Computed values

According to DFT (PBEsol), NbMnCoAl in F-43m ((001) biaxial strain, ε = -1.5%) has a V/N of 13 Å³ per atom.